Simulation summary

Compound & System & Theory & Remark & Initial-state In 1s binding-energy shift (relative to its element's mean in the defect-free film) [eV] & Initial-state In 1s binding-energy shift (relative to the same atom without the defect) [eV] \\
\hline
amorphous In-Ga oxide (In:Ga = 1:1) & In atom (bonded to 6 O; 2.91 Å from the defect) at interstitial H (charge +1; as a hydroxyl; nearest metals Ga at 2.5 Å, In at 2.6 Å, In at 2.9 Å, Ga at 3.1 Å and Ga at 3.2 Å) & r²SCAN & not checked against measurements; a learned potential made the glass; without the cell's charged background, about 0.2 eV higher per unit of positive charge; with the core hole its sign may differ & 0.06 & 0.37 \\
amorphous In-Ga-Zn-O (In:Ga:Zn = 2:1:3) & In atom (bonded to 6 O; 3.49 Å from the defect) at interstitial H (charge -1; as H on metal; nearest metals Zn at 1.6 Å, Zn at 1.7 Å, Zn at 2.8 Å, Zn at 2.8 Å and Ga at 3.0 Å) & r²SCAN & not checked against measurements; a learned potential made the glass; usually not the lowest form at this charge; without the cell's charged background, about 0.2 eV higher per unit of positive charge; with the core hole its sign may differ & 0.04 & -0.03 \\